First-principles data

According to CCSD(T)//PBE0-D3(BJ), the gas-phase reaction ZnMe(NHiPr) → ZnHMe + HN=CMe2 (remark: not checked against measurements) has a reaction enthalpy at 298 K of 104.5 kJ mol⁻¹. According to PBE0-D3(BJ)//ωB97X-D3(BJ), the gas-phase silylation SiHCl3 + SiHCl3 → SiHCl2SiCl3 + HCl (remark: not checked against measurements) has an enthalpy of reaction at 298 K of 87.3 kJ mol⁻¹. At the PBE0-D3(BJ)//ωB97X-D3(BJ) level, gas-phase ligand exchange between YCl3 and Al(CH3)3 to form Y(CH3)Cl2 and Al(CH3)2Cl (remark: not checked against measurements) shows an enthalpy of reaction at 298 K of 63.7 kJ mol⁻¹. At the ωB97M-V//ωB97X-D3(BJ) level, gas-phase ligand exchange between Rh(CH2CHCH2)3 and BCl3 to form Rh(CH2CHCH2)2Cl and BCl2CH2CHCH2 (remark: not checked against measurements) shows an enthalpy of reaction at 298 K of 17.3 kJ mol⁻¹, a reaction Gibbs energy Δ_rG at 100 °C and 1 bar of -1.8 kJ mol⁻¹, a reaction Gibbs energy Δ_rG at 200 °C and 1 bar of -5.8 kJ mol⁻¹, a reaction Gibbs energy Δ_rG at 300 °C and 1 bar of -9.5 kJ mol⁻¹ and a reaction Gibbs energy Δ_rG at 400 °C and 1 bar of -13.0 kJ mol⁻¹.